- Li-Zn compound LiZn, (111) slab, about 14 Å thick, with gallium in place of the outermost zinc: DFT-PBEsol average DOS within approximately ±0.2 eV of the Fermi level 0.309 states/eV per atom
- Bi2Te3 (space group R-3m), sheet, 2 layers: PBE+D3(BJ) cleaving energy 0.45 J m⁻²
- r-Al2Ti (001) surface, d_slab = 18.1 Å: SCAN E_vac − EF 4.33 eV
- ScAlO3 (space group R-3), (11-20) surface, 10.2 Å film: MACE-MPA-0 (machine-learned potential) surface energy per unit area 1.36 J m⁻²
- t-ZrO2 (100) surface, d_slab = 7.2 Å: HSEsol valence band maximum below the vacuum level 6.98 eV
- trigonal ordered ZnS0.5Te0.5 (11-20) surface (space group P3m1, #156), d_slab = 8.1 Å: PET-OMat-S (machine-learned potential) surface energy per unit area 0.12 J m⁻²
- CuPt-ordered In0.5Ga0.5As (space group R3m, #160): DFT-PBE a 4.222 Å, c lattice constant 20.75 Å
- TiPdSi2 (space group P21/m): BLYP (remark: doubtful: it includes the strain energy of another functional's geometry) ΔHf -0.25 eV per atom